## Ce3ON2 [Immm]
r²SCAN results
density of states at the Fermi energy: 0.45 per eV per atom

## CaPtZn2 [Cmcm]
r²SCAN results
interband imaginary permittivity ε″ at 3 eV: 8.9
interband imaginary permittivity ε″ at 5 eV: 3.6

## thiospinel CuZr2S4
r²SCAN results
zz component of the Cu electric-field-gradient tensor in its principal axis system: 0.00 ×10²¹ V/m²
zz component of the Zr electric-field-gradient tensor in its principal axis system: 2.01 ×10²¹ V/m²
(Vxx − Vyy)/Vzz at the Zr site: 0.00
Zr quadrupolar coupling magnitude: 8.55 MHz
highest pure quadrupole resonance frequency of zirconium: 2.57 MHz
zz component of the S electric-field-gradient tensor in its principal axis system: 2.71 ×10²¹ V/m²

## CaIn [I4/mmm]
r²SCAN results
ratio of absorption cross-section to particle volume for a small sphere suspended in water at wavelengths of 400 to 700 nm: 23 μm²/μm³
ratio of absorption cross-section to particle volume for a small sphere suspended in water at wavelengths of 700 to 1350 nm: 5.3 μm²/μm³

## LuAg(SO4)2 [P21/m]
r²SCAN results
E_form: -1.91 eV per atom

## Ti5Rh6Zn [Immm]
r²SCAN results
shear modulus μ: 65.0 GPa
Young's modulus (Y): 176 GPa
Poisson's ratio ν: 0.35
theoretical density: 8.82 g/cc
inverse volume compressibility: 201 GPa
universal elastic anisotropy index: 0.46

## NaCa2PuBr8 [P2/m]
r²SCAN+U results
E_hull: 20 meV/atom
theoretical density: 4.08 g/cc

## SmTl3 [Pm-3m]
r²SCAN results
average QTAIM atomic volume of Sm: 21.0 Å³
average QTAIM atomic volume of Tl: 29.0 Å³

## Cu2WTe4 [I-42m]
r²SCAN+rVV10 results
E_hull: 34 meV/atom
crystal binding energy relative to isolated atoms: 3.87 eV per atom
theoretical density: 7.01 g/cc
formation energy with SOC: -0.047 eV per atom

## HfCoPdGa [F-43m]
r²SCAN results
position of the reflectivity dip: 610 nm
reflectance at the dip: 43 %

## glaserite-type K3ScV2O8
HSE06 results
calculated E_gap: 4.71 eV

## LiAgThTe3 [Cmcm]
r²SCAN+rVV10 results
closest Ag–Te contact distance: 2.77 Å
closest Th–Te contact distance: 3.13 Å
closest Li–Te contact distance: 3.14 Å

## Rb2BaNb2O7 [C2/m]
r²SCAN results
closest Nb–O contact distance: 1.84 Å
closest Ba–O contact distance: 2.84 Å
closest Rb–O contact distance: 2.85 Å

## La5Sn3Br [P63/mcm]
r²SCAN results
magnetization M: 0.22 Bohr magnetons per atom

## KTl2IrBr8 [P2/m]
r²SCAN+rVV10 results
reflectivity at 450 nm: 17 %
reflectivity at 550 nm: 13 %
reflectivity at 633 nm: 16 %
reflectivity at 650 nm: 16 %

## Pr4O4(AsO4)Br [P42/m]
r²SCAN results
me* (DOS): 0.47 m_0
effective DOS Nc (T = 300 K): 8.1e+18 cm^-3
energy offset of the second conduction band from the first: 0.36 eV
hole effective mass: 4.9 m_0
valence-band density-of-states effective mass: 12 m_0
Nv at 300 K: 1e+21 cm^-3

## SbBO3 [C2/c]
r²SCAN+rVV10 results
volume per atom: 13.6 A^3/atom

## Y3Au4 [R-3]
r²SCAN results
volume per atom: 22.3 A^3/atom

## ZnInGaSn [F-43m]
r²SCAN results
partial DOS of Sn 5p states at EF per eV and Sn atom: 0.39

## SrTiGeO5 [C2/c]
r²SCAN shifted to the HSE06 gap results
refractive index nearly perpendicular to (100) at a wavelength of 589 nm: 1.96
index of refraction along b at a wavelength of 589 nm: 1.98
principal index of refraction at λ = 589 nm with vibration direction 3° from c: 2.16

## Cu5Al2Si [I4/mmm]
r²SCAN results
ρλ along the worst axis: 9.47 ×10⁻¹⁶ Ω m²

## BaRuIn3 [Pm-3m]
r²SCAN results
volume scaling exponent of the magnetic moment: 3.60
inverse volume compressibility: 65.8 GPa

## MgPd2F8 [C2/m]
r²SCAN results
me* (DOS): 9.2 m_0
effective DOS Nc (T = 300 K): 6.9e+20 cm^-3
energy of the next same-spin conduction band above the lowest conduction band: 0.13 eV
hole effective mass: 5.1 m_0
valence-band density-of-states effective mass: 5.5 m_0
Nv at 300 K: 3.2e+20 cm^-3

## LaY2S4 [Cmcm]
r²SCAN results
remark: metallic, and in good metals electrons carry most of the heat
bulk-to-shear modulus ratio: 2.02
longitudinal wave speed cL: 5.45 km s⁻¹
transverse wave speed cT: 2.98 km s⁻¹
average speed of sound: 3.32 km s⁻¹
Debye temperature: 342 K
minimum lattice thermal conductivity κ_min: 0.76 W/(m K)

## CsAuSnS3 [C2/m]
r²SCAN+rVV10 results
volume per atom: 30.2 A^3/atom

## Ni2PdGe2 [Pm]
r²SCAN results
average QTAIM atomic volume of Ni: 11.6 Å³
average QTAIM atomic volume of Pd: 15.8 Å³
average QTAIM atomic volume of Ge: 14.0 Å³

## YAlSn [I41md]
r²SCAN results
calculated fundamental gap including spin–orbit effects: 0.00 eV

## Tl4Np3PuTe8 [R-3m]
r²SCAN+rVV10 results
closest Np–Te contact distance: 3.16 Å
closest Pu–Te contact distance: 3.16 Å
closest Tl–Te contact distance: 3.45 Å

## Y2BiTeO8 [Cmmm]
r²SCAN results
real dielectric function ε1(633 nm): 3.6
optical dielectric constant (imaginary part, 633 nm): 0.77

## Nb3AlN [Cmcm]
r²SCAN results
plasma frequency ωp: 3.93 eV
rms band velocity at the Fermi level: 4.33 ×10⁵ m/s
ρ0 × λ: 15.1 ×10⁻¹⁶ Ω m²
plasma frequency along the direction where it is lowest: 3.10 eV
maximum plasma energy ħω_p: 5.06 eV
electrical resistivity times electron mean free path (ρ·λ) for transport along the best axis: 9.59 ×10⁻¹⁶ Ω m²

## Pt2AuGa2 [P4/mbm]
r²SCAN results
interband imaginary permittivity ε″ at 0.5 eV: 34
interband imaginary permittivity ε″ at 0.75 eV: 22
interband imaginary permittivity ε″ at 1 eV: 23
interband imaginary permittivity ε″ at 1.25 eV: 27
interband imaginary permittivity ε″ at 1.5 eV: 24
interband imaginary permittivity ε″ at 2 eV: 21

## Sr4N2AtBr [R-3m]
r²SCAN+rVV10 results
zz component of the N electric-field-gradient tensor in its principal axis system: 1.04 ×10²¹ V/m²
(Vxx − Vyy)/Vzz at the N site: 0.00
N quadrupolar coupling magnitude: 0.512 MHz
highest pure quadrupole resonance frequency of nitrogen: 0.384 MHz
zz component of the At electric-field-gradient tensor in its principal axis system: 49.6 ×10²¹ V/m²
(Vxx − Vyy)/Vzz at the At site: 0.00